Relaxed structures from a DFT study of Ir on Al's site at the 1/2⟨110⟩ edge dislocation in Al (Fm-3m)

They can include metastable forms and reference structures, such as a clean host or a free molecule. Learned potentials proposed many of the starting structures, and made any amorphous part.

The defect in the dipole's cell (Al743Ir), relaxed in PBEsol with the first 504 atoms held:
744
Lattice="44.2214 0 0 0.0733 27.8419 2.4589 0 0 9.8355" pbc="T T T"
Al 5.705 1.381 0.748
Al 17.616 1.38 0.744
Al 8.663 1.494 0.717
Al 11.652 1.538 0.703
Al 14.649 1.497 0.713
Al 38.201 0.826 0.834
Al 41.128 0.952 0.814
Al 23.516 1.069 0.798
Al 44.054 1.094 0.795
Al 2.763 1.239 0.775
Al 20.571 1.227 0.774
Al 29.549 7.71 0.784
Al 32.38 7.662 0.786
Al 35.214 7.672 0.785
Al 38.047 7.735 0.78
Al 26.724 7.805 0.781
Al 40.875 7.838 0.775
Al 23.913 7.932 0.781
Al 43.688 7.966 0.775
Al 2.254 8.104 0.787
Al 21.132 8.079 0.795
Al 18.395 8.247 0.841
Al 4.997 8.258 0.827
Al 7.69 8.405 0.917
Al 15.707 8.394 0.939
Al 10.361 8.413 1.019
Al 13.035 8.398 1.031
Al 7.086 3.719 1.524
Al 16.238 3.718 1.517
Al 10.112 3.793 1.476
Al 13.195 3.79 1.47
Al 33.798 3.027 1.644
Al 27.994 3.139 1.628
Al 30.898 3.052 1.641
Al 36.697 3.073 1.636
Al 39.597 3.172 1.621
Al 25.085 3.265 1.61
Al 42.499 3.298 1.605
Al 1.188 3.435 1.587
Al 22.164 3.411 1.589
Al 4.118 3.578 1.564
Al 19.221 3.568 1.561
Al 36.602 10.023 1.591
Al 39.405 10.11 1.591
Al 42.198 10.234 1.595
Al 0.751 10.38 1.605
Al 22.637 10.352 1.61
Al 3.505 10.539 1.625
Al 19.889 10.521 1.634
Al 41.995 17.297 1.618
Al 0.529 17.454 1.637
Al 3.306 17.599 1.646
Al 6.101 17.719 1.649
Al 17.312 17.719 1.646
Al 8.904 17.8 1.65
Al 11.71 17.828 1.65
Al 14.514 17.8 1.649
Al 6.241 10.697 1.658
Al 17.155 10.689 1.668
Al 8.977 10.79 1.696
Al 11.7 10.8 1.716
Al 14.421 10.78 1.704
Al 11.655 6.036 2.095
Al 8.524 6.027 2.199
Al 14.783 6.018 2.173
Al 5.454 5.922 2.335
Al 17.883 5.912 2.322
Al 32.364 5.342 2.441
Al 29.497 5.393 2.436
Al 35.23 5.352 2.439
Al 38.097 5.42 2.431
Al 26.625 5.492 2.425
Al 40.967 5.527 2.42
Al 23.745 5.62 2.411
Al 43.842 5.652 2.407
Al 2.512 5.784 2.388
Al 20.845 5.761 2.386
Al 40.745 12.508 2.413
Al 43.51 12.657 2.426
Al 2.047 12.819 2.445
Al 1.468 26.739 2.443
Al 4.394 26.88 2.424
Al 19.069 26.879 2.423
Al 7.321 27.003 2.404
Al 16.133 27.007 2.401
Al 4.802 12.976 2.467
Al 18.598 12.964 2.473
Al 7.563 13.094 2.491
Al 10.326 13.146 2.512
Al 13.083 13.143 2.515
Al 15.841 13.085 2.497
Al 43.249 19.729 2.456
Al 1.818 19.867 2.466
Al 4.633 19.992 2.464
Al 7.463 20.091 2.46
Al 10.297 20.148 2.455
Al 13.13 20.15 2.454
Al 15.961 20.096 2.456
Al 39.82 26.451 2.488
Al 42.76 26.595 2.463
Al 22.045 1.147 3.245
Al 1.297 1.166 3.244
Al 4.233 1.311 3.221
Al 19.095 1.305 3.219
Al 7.181 1.444 3.191
Al 16.135 1.446 3.186
Al 10.153 1.526 3.166
Al 13.155 1.528 3.164
Al 30.964 7.679 3.245
Al 33.797 7.66 3.245
Al 36.631 7.697 3.241
Al 28.135 7.753 3.241
Al 39.463 7.782 3.236
Al 25.316 7.866 3.239
Al 42.284 7.9 3.233
Al 0.865 8.034 3.237
Al 22.517 8.003 3.244
Al 42.077 14.936 3.246
Al 36.736 0.776 3.302
Al 39.665 0.886 3.283
Al 42.591 1.023 3.263
Al 3.632 8.179 3.261
Al 19.757 8.16 3.271
Al 6.349 8.34 3.325
Al 17.047 8.333 3.343
Al 0.611 15.098 3.266
Al 3.373 15.255 3.282
Al 6.145 15.385 3.292
Al 17.263 15.379 3.293
Al 8.927 15.467 3.3
Al 11.709 15.494 3.305
Al 14.488 15.464 3.302
Al 41.551 21.98 3.324
Al 0.233 22.114 3.297
Al 3.112 22.243 3.283
Al 5.983 22.359 3.272
Al 8.851 22.444 3.263
Al 14.583 22.448 3.261
Al 17.453 22.364 3.269
Al 11.717 22.477 3.258
Al 9.027 8.428 3.433
Al 11.697 8.394 3.499
Al 14.37 8.41 3.452
Al 11.652 3.796 3.923
Al 2.65 3.506 4.036
Al 20.697 3.488 4.035
Al 17.735 3.647 4
Al 5.596 3.651 4.005
Al 8.59 3.769 3.958
Al 14.726 3.768 3.95
Al 38.005 10.061 4.05
Al 32.348 3.03 4.102
Al 35.247 3.042 4.1
Al 29.447 3.089 4.094
Al 38.147 3.118 4.088
Al 26.541 3.199 4.078
Al 41.047 3.233 4.072
Al 23.627 3.337 4.059
Al 43.952 3.366 4.055
Al 40.803 10.168 4.051
Al 43.587 10.305 4.057
Al 21.261 10.434 4.079
Al 2.13 10.458 4.072
Al 4.874 10.62 4.099
Al 18.521 10.609 4.109
Al 15.787 10.747 4.146
Al 7.609 10.757 4.136
Al 43.371 17.377 4.088
Al 1.915 17.529 4.102
Al 4.702 17.663 4.107
Al 7.502 17.765 4.108
Al 10.307 17.821 4.109
Al 13.113 17.821 4.108
Al 15.914 17.766 4.107
Al 42.873 24.327 4.119
Al 1.567 24.467 4.101
Al 4.472 24.598 4.084
Al 18.979 24.6 4.082
Al 7.372 24.71 4.068
Al 16.072 24.715 4.065
Al 10.271 24.779 4.057
Al 13.17 24.782 4.056
Al 10.341 10.801 4.169
Al 13.059 10.794 4.173
Al 10.096 6.039 4.586
Al 13.213 6.032 4.57
Al 6.968 5.985 4.738
Al 16.353 5.978 4.715
Al 19.376 5.836 4.822
Al 3.973 5.853 4.828
Al 11.724 27.094 4.846
Al 33.797 5.339 4.899
Al 28.062 5.438 4.89
Al 30.931 5.361 4.898
Al 36.663 5.38 4.894
Al 39.532 5.47 4.885
Al 25.187 5.554 4.878
Al 42.403 5.588 4.873
Al 1.063 5.718 4.858
Al 22.299 5.689 4.859
Al 39.358 12.445 4.867
Al 42.129 12.58 4.878
Al 0.669 12.738 4.894
Al 3.424 12.899 4.914
Al 19.973 12.884 4.919
Al 6.181 13.042 4.938
Al 17.221 13.032 4.944
Al 41.868 19.656 4.902
Al 0.419 19.799 4.922
Al 3.223 19.931 4.925
Al 6.047 20.046 4.921
Al 17.374 20.05 4.917
Al 8.88 20.126 4.916
Al 14.546 20.129 4.914
Al 11.713 20.156 4.913
Al 41.292 26.522 4.933
Al 44.226 26.667 4.911
Al 2.931 26.811 4.892
Al 20.538 26.804 4.893
Al 5.857 26.946 4.872
Al 17.601 26.947 4.871
Al 8.787 27.05 4.854
Al 14.664 27.054 4.852
Al 8.945 13.128 4.961
Al 14.462 13.121 4.967
Al 11.705 13.151 4.976
Al 8.663 1.494 5.635
Al 11.652 1.538 5.621
Al 14.649 1.497 5.631
Al 41.128 0.952 5.732
Al 23.516 1.069 5.716
Al 44.054 1.094 5.713
Al 2.763 1.239 5.692
Al 20.571 1.227 5.692
Al 5.705 1.381 5.666
Al 17.616 1.38 5.662
Al 29.549 7.71 5.702
Al 32.38 7.662 5.704
Al 35.214 7.672 5.702
Al 38.047 7.735 5.698
Al 26.724 7.805 5.698
Al 40.875 7.838 5.693
Al 23.913 7.932 5.698
Al 43.688 7.966 5.693
Al 2.254 8.104 5.704
Al 21.132 8.079 5.712
Al 4.997 8.258 5.745
Al 40.7 14.858 5.694
Al 43.454 15.017 5.716
Al 1.99 15.178 5.734
Al 4.758 15.325 5.746
Al 18.647 15.317 5.747
Al 1.674 22.179 5.749
Al 4.548 22.304 5.736
Al 7.418 22.407 5.726
Al 16.018 22.412 5.723
Al 10.284 22.468 5.719
Al 13.15 22.47 5.718
Al 38.201 0.826 5.752
Al 18.395 8.247 5.759
Al 7.69 8.405 5.835
Al 7.536 15.433 5.756
Al 15.876 15.428 5.757
Al 10.318 15.488 5.762
Al 13.099 15.486 5.763
Al 43.008 22.048 5.767
Al 10.361 8.413 5.937
Al 13.035 8.397 5.948
Al 15.707 8.394 5.856
Al 7.086 3.719 6.442
Al 16.238 3.718 6.435
Al 10.112 3.792 6.393
Al 13.195 3.789 6.388
Al 27.994 3.139 6.546
Al 39.597 3.172 6.539
Al 25.085 3.265 6.528
Al 42.499 3.298 6.522
Al 1.188 3.435 6.505
Al 22.164 3.411 6.507
Al 4.118 3.578 6.481
Al 19.221 3.568 6.479
Al 36.602 10.023 6.508
Al 39.405 10.11 6.509
Al 42.198 10.234 6.512
Al 0.751 10.38 6.522
Al 22.637 10.352 6.528
Al 3.505 10.539 6.543
Al 41.995 17.297 6.536
Al 5.922 24.658 6.534
Al 17.525 24.662 6.532
Al 8.822 24.752 6.52
Al 11.72 24.79 6.514
Al 14.621 24.756 6.518
Al 33.798 3.027 6.561
Al 30.898 3.052 6.558
Al 36.697 3.073 6.554
Al 19.889 10.521 6.552
Al 6.241 10.697 6.576
Al 17.155 10.689 6.586
Al 8.977 10.79 6.614
Al 11.7 10.8 6.634
Al 14.421 10.78 6.622
Al 0.529 17.454 6.555
Al 3.306 17.599 6.564
Al 6.101 17.719 6.567
Al 17.312 17.719 6.564
Al 8.904 17.8 6.567
Al 11.71 17.828 6.567
Al 14.514 17.8 6.566
Al 41.407 24.255 6.591
Al 0.112 24.398 6.568
Al 3.02 24.534 6.551
Al 11.655 6.036 7.013
Al 8.525 6.027 7.116
Al 14.782 6.018 7.09
Al 17.883 5.912 7.24
Al 38.097 5.42 7.349
Al 26.625 5.492 7.343
Al 40.967 5.527 7.338
Al 23.745 5.62 7.328
Al 43.842 5.652 7.325
Al 2.512 5.784 7.306
Al 20.845 5.761 7.304
Al 5.454 5.922 7.253
Al 40.745 12.508 7.331
Al 43.51 12.657 7.344
Al 4.394 26.88 7.342
Al 19.069 26.879 7.341
Al 7.321 27.003 7.321
Al 16.133 27.007 7.319
Al 10.255 27.081 7.307
Al 13.195 27.084 7.307
Al 32.364 5.342 7.358
Al 29.497 5.393 7.354
Al 35.23 5.352 7.356
Al 2.047 12.819 7.362
Al 4.802 12.976 7.385
Al 18.598 12.964 7.391
Al 7.563 13.094 7.408
Al 10.326 13.146 7.43
Al 13.083 13.143 7.433
Al 15.841 13.085 7.415
Al 43.249 19.729 7.374
Al 1.818 19.867 7.383
Al 4.633 19.992 7.382
Al 7.463 20.091 7.377
Al 10.297 20.148 7.373
Al 13.13 20.15 7.372
Al 15.961 20.096 7.374
Al 39.82 26.451 7.406
Al 42.76 26.595 7.38
Al 1.468 26.739 7.361
Al 4.233 1.311 8.139
Al 19.095 1.305 8.136
Al 7.181 1.444 8.108
Al 16.135 1.446 8.104
Al 10.153 1.526 8.083
Al 13.154 1.528 8.081
Al 36.736 0.776 8.219
Al 39.665 0.886 8.2
Al 42.591 1.023 8.18
Al 22.045 1.147 8.163
Al 1.297 1.166 8.161
Al 30.964 7.68 8.162
Al 33.797 7.66 8.162
Al 36.631 7.697 8.159
Al 28.135 7.753 8.158
Al 39.463 7.782 8.153
Al 25.316 7.866 8.156
Al 42.284 7.9 8.15
Al 0.865 8.034 8.155
Al 22.518 8.003 8.161
Al 3.632 8.179 8.178
Al 19.757 8.159 8.188
Al 6.349 8.34 8.242
Al 42.077 14.936 8.164
Al 0.611 15.098 8.184
Al 3.373 15.255 8.199
Al 6.145 15.385 8.21
Al 17.263 15.379 8.211
Al 8.927 15.467 8.218
Al 11.709 15.494 8.223
Al 14.488 15.464 8.22
Al 41.551 21.98 8.242
Al 0.233 22.114 8.215
Al 3.112 22.243 8.201
Al 5.983 22.359 8.19
Al 8.851 22.444 8.18
Al 14.583 22.448 8.178
Al 17.453 22.364 8.187
Al 11.717 22.477 8.176
Al 17.047 8.334 8.26
Al 9.026 8.428 8.35
Al 11.697 8.394 8.416
Al 14.37 8.41 8.369
Al 11.652 3.796 8.841
Al 17.735 3.647 8.917
Al 5.597 3.651 8.922
Al 8.59 3.769 8.875
Al 14.726 3.768 8.867
Al 32.348 3.03 9.02
Al 35.247 3.042 9.017
Al 29.447 3.089 9.011
Al 38.147 3.118 9.005
Al 26.541 3.199 8.996
Al 41.047 3.233 8.989
Al 23.627 3.337 8.976
Al 43.952 3.366 8.972
Al 2.649 3.506 8.953
Al 20.697 3.488 8.953
Al 38.005 10.061 8.967
Al 40.803 10.168 8.969
Al 43.587 10.305 8.975
Al 21.261 10.434 8.996
Al 2.13 10.458 8.99
Al 4.874 10.62 9.017
Al 18.522 10.609 9.026
Al 43.371 17.377 9.005
Al 1.915 17.529 9.019
Al 4.702 17.663 9.024
Al 7.502 17.765 9.025
Al 10.307 17.821 9.026
Al 13.113 17.821 9.025
Al 15.914 17.766 9.024
Al 42.874 24.327 9.037
Al 1.567 24.467 9.018
Al 4.472 24.598 9.001
Al 18.979 24.6 8.999
Al 7.372 24.71 8.985
Al 16.072 24.715 8.983
Al 10.271 24.779 8.975
Al 13.17 24.782 8.974
Al 15.787 10.747 9.063
Al 7.609 10.757 9.053
Al 10.341 10.801 9.086
Al 13.059 10.794 9.09
Al 10.095 6.039 9.503
Al 13.213 6.032 9.488
Al 16.352 5.978 9.631
Al 19.376 5.836 9.739
Al 3.973 5.853 9.745
Al 6.968 5.985 9.654
Al 33.797 5.339 9.816
Al 28.062 5.438 9.807
Al 30.931 5.361 9.815
Al 36.663 5.38 9.811
Al 39.532 5.47 9.802
Al 25.187 5.554 9.795
Al 42.403 5.588 9.79
Al 1.063 5.718 9.775
Al 22.299 5.689 9.777
Al 39.358 12.445 9.784
Al 42.129 12.58 9.795
Al 0.669 12.738 9.811
Al 3.424 12.899 9.832
Al 19.973 12.884 9.837
Al 41.868 19.656 9.819
Al 0.419 19.799 9.839
Al 3.223 19.932 9.842
Al 6.047 20.046 9.838
Al 17.374 20.05 9.834
Al 8.88 20.126 9.833
Al 14.546 20.129 9.831
Al 11.713 20.156 9.83
Al 44.226 26.667 9.828
Al 2.931 26.811 9.81
Al 20.538 26.804 9.81
Al 5.857 26.946 9.79
Al 17.601 26.948 9.788
Al 8.787 27.05 9.771
Al 11.724 27.094 9.764
Al 14.664 27.054 9.77
Al 6.181 13.042 9.855
Al 17.221 13.032 9.861
Al 8.945 13.128 9.878
Al 14.462 13.122 9.884
Al 11.705 13.151 9.893
Al 41.292 26.522 9.85
Al 40.7 14.858 10.611
Al 43.454 15.017 10.633
Al 7.418 22.407 10.643
Al 16.018 22.412 10.64
Al 10.284 22.468 10.636
Al 13.15 22.47 10.635
Al 1.99 15.178 10.651
Al 4.758 15.325 10.664
Al 18.647 15.317 10.664
Al 7.536 15.433 10.673
Al 15.876 15.428 10.674
Al 10.318 15.488 10.68
Al 13.099 15.486 10.681
Al 43.008 22.048 10.684
Al 1.674 22.179 10.666
Al 4.548 22.304 10.654
Al 17.525 24.662 11.449
Al 8.822 24.751 11.437
Al 11.72 24.79 11.431
Al 14.621 24.756 11.435
Al 41.407 24.255 11.508
Al 0.112 24.398 11.485
Al 3.02 24.534 11.468
Al 5.922 24.658 11.452
Al 10.255 27.081 12.225
Al 13.195 27.084 12.224
Al 32.322 0.716 0.848
Al 35.261 0.734 0.847
Al 29.395 0.792 0.835
Al 26.462 0.912 0.814
Al 33.773 17.031 1.548
Al 30.989 10.009 1.594
Al 33.795 9.99 1.591
Al 28.196 10.085 1.595
Al 25.409 10.208 1.598
Al 36.513 17.036 1.555
Al 31.073 17.066 1.561
Al 39.254 17.138 1.59
Al 28.364 17.165 1.584
Al 25.643 17.304 1.622
Al 22.878 17.452 1.629
Al 20.104 17.596 1.642
Al 35.106 19.396 2.24
Al 32.391 19.464 2.23
Ir 29.795 19.266 2.327
Al 37.789 19.426 2.347
Al 32.4 12.326 2.401
Al 35.186 12.331 2.398
Al 29.628 12.406 2.404
Al 37.969 12.395 2.403
Al 26.862 12.49 2.416
Al 24.098 12.634 2.426
Al 21.348 12.802 2.449
Al 27.2 19.588 2.407
Al 40.494 19.58 2.422
Al 24.403 19.727 2.446
Al 22.006 26.728 2.444
Al 21.608 19.865 2.459
Al 18.789 19.993 2.459
Al 30.866 26.273 2.519
Al 33.86 26.256 2.525
Al 36.858 26.33 2.514
Al 27.924 26.399 2.486
Al 24.951 26.574 2.466
Al 31.041 14.72 3.198
Al 33.802 14.659 3.19
Al 36.559 14.696 3.203
Al 28.287 14.812 3.218
Al 39.321 14.791 3.224
Al 25.527 14.91 3.24
Al 30.857 0.745 3.303
Al 33.791 0.713 3.31
Al 27.927 0.848 3.281
Al 24.99 0.991 3.263
Al 22.784 15.086 3.263
Al 20.03 15.247 3.281
Al 26.151 21.959 3.316
Al 23.214 22.109 3.294
Al 20.329 22.243 3.279
Al 29.17 21.669 3.389
Al 38.577 21.846 3.404
Al 32.436 21.818 3.645
Al 35.468 21.775 3.551
Al 35.199 9.999 4.049
Al 32.465 17 4.011
Al 35.163 17.013 4.007
Al 29.726 17.104 3.99
Al 37.889 17.076 4.032
Al 29.591 10.039 4.05
Al 32.394 9.99 4.051
Al 26.797 10.139 4.055
Al 24.02 10.277 4.062
Al 26.956 17.163 4.065
Al 40.624 17.218 4.064
Al 24.241 17.367 4.085
Al 21.489 17.528 4.096
Al 18.709 17.663 4.104
Al 27.806 24.119 4.132
Al 39.932 24.184 4.149
Al 24.824 24.305 4.119
Al 21.891 24.46 4.097
Al 30.77 23.98 4.181
Al 33.92 24.037 4.235
Al 36.942 24.058 4.191
Al 31.105 19.455 4.616
Al 33.769 19.416 4.663
Al 28.465 19.404 4.796
Al 36.45 19.391 4.75
Al 31.014 12.343 4.857
Al 33.794 12.322 4.857
Al 28.241 12.426 4.864
Al 36.578 12.356 4.86
Al 25.476 12.557 4.88
Al 22.722 12.717 4.897
Al 39.138 19.498 4.85
Al 25.784 19.631 4.88
Al 23.005 19.799 4.916
Al 20.201 19.932 4.918
Al 26.442 26.479 4.924
Al 23.482 26.647 4.911
Al 29.394 26.341 4.962
Al 32.358 26.258 4.985
Al 35.382 26.302 4.993
Al 38.345 26.388 4.961
Al 26.458 0.918 5.731
Al 29.662 14.718 5.668
Al 32.421 14.665 5.654
Al 35.181 14.668 5.655
Al 37.942 14.734 5.673
Al 26.904 14.835 5.695
Al 24.156 15 5.713
Al 21.407 15.167 5.732
Al 21.77 22.177 5.745
Al 18.891 22.305 5.732
Al 32.324 0.717 5.768
Al 35.264 0.734 5.765
Al 29.393 0.787 5.754
Al 27.667 21.847 5.798
Al 40.077 21.911 5.813
Al 24.683 22.024 5.75
Al 37.023 21.798 5.937
Al 30.736 21.764 5.997
Al 33.923 21.769 6.095
Al 31.081 17.051 6.423
Al 30.99 10.009 6.51
Al 33.796 9.987 6.509
Al 28.194 10.086 6.511
Al 25.406 10.203 6.516
Al 33.803 17.007 6.461
Al 36.522 17.033 6.477
Al 28.351 17.118 6.472
Al 39.258 17.138 6.507
Al 25.616 17.283 6.538
Al 20.434 24.531 6.549
Al 22.871 17.448 6.552
Al 20.099 17.596 6.559
Al 29.282 24.067 6.625
Al 38.44 24.114 6.624
Al 26.307 24.22 6.571
Al 23.352 24.383 6.563
Al 32.331 23.987 6.668
Al 35.424 24.025 6.688
Al 32.455 19.416 7.112
Al 29.795 19.4 7.228
Al 35.126 19.391 7.165
Al 32.403 12.321 7.318
Al 35.186 12.332 7.317
Al 29.626 12.38 7.322
Al 37.968 12.395 7.324
Al 26.857 12.482 7.334
Al 24.1 12.639 7.346
Al 37.8 19.425 7.263
Al 27.121 19.556 7.347
Al 40.498 19.578 7.341
Al 21.349 12.803 7.368
Al 24.385 19.722 7.369
Al 21.598 19.865 7.377
Al 18.789 19.994 7.378
Al 30.875 26.288 7.441
Al 36.863 26.332 7.44
Al 27.912 26.415 7.401
Al 24.958 26.569 7.372
Al 22.008 26.727 7.359
Al 33.865 26.261 7.452
Al 31.042 14.68 8.116
Al 33.801 14.659 8.105
Al 36.56 14.698 8.123
Al 28.277 14.764 8.142
Al 39.321 14.792 8.141
Al 30.859 0.747 8.222
Al 33.797 0.715 8.227
Al 27.925 0.85 8.203
Al 24.987 0.993 8.184
Al 25.533 14.929 8.162
Al 22.785 15.092 8.183
Al 20.029 15.246 8.198
Al 26.11 21.974 8.214
Al 23.208 22.111 8.206
Al 20.325 22.243 8.198
Al 38.575 21.848 8.318
Al 29.144 21.808 8.367
Al 35.444 21.768 8.499
Al 32.249 21.725 8.555
Al 29.709 17.034 8.89
Al 32.428 16.994 8.922
Al 35.142 17.02 8.929
Al 29.591 10.042 8.97
Al 32.392 9.995 8.969
Al 35.2 9.998 8.968
Al 26.799 10.144 8.973
Al 24.02 10.277 8.98
Al 37.884 17.076 8.951
Al 27.007 17.218 8.991
Al 40.623 17.217 8.983
Al 24.266 17.38 9.013
Al 21.492 17.525 9.014
Al 18.711 17.662 9.022
Al 24.813 24.32 9.025
Al 21.888 24.462 9.016
Al 30.787 24.013 9.117
Al 36.943 24.053 9.111
Al 27.774 24.159 9.051
Al 39.931 24.184 9.065
Al 33.848 23.981 9.151
Al 33.764 19.414 9.595
Al 31.111 19.305 9.656
Al 36.448 19.389 9.67
Al 31.011 12.35 9.78
Al 33.793 12.323 9.777
Al 28.244 12.431 9.789
Al 36.576 12.36 9.779
Al 25.477 12.563 9.798
Al 22.724 12.722 9.815
Al 28.514 19.512 9.828
Al 39.137 19.498 9.767
Al 25.796 19.665 9.825
Al 23.009 19.795 9.832
Al 20.201 19.931 9.839
Al 23.478 26.652 9.827
Al 29.391 26.339 9.888
Al 32.365 26.262 9.91
Al 35.363 26.281 9.901
Al 38.343 26.387 9.88
Al 26.428 26.494 9.851
Al 32.422 14.66 10.571
Al 35.175 14.679 10.572
Al 37.941 14.736 10.591
Al 26.904 14.841 10.609
Al 29.663 14.765 10.597
Al 24.161 15.011 10.63
Al 21.407 15.168 10.649
Al 27.531 21.925 10.696
Al 40.079 21.911 10.728
Al 24.644 22.05 10.672
Al 21.766 22.176 10.663
Al 18.89 22.305 10.651
Al 30.63 21.632 10.929
Al 37.04 21.797 10.854
Al 33.86 21.758 10.996
Al 29.284 23.997 11.541
Al 38.446 24.115 11.545
Al 26.282 24.247 11.51
Al 23.35 24.391 11.483
Al 20.433 24.532 11.467
Al 32.287 23.964 11.592
Al 35.42 24.014 11.583
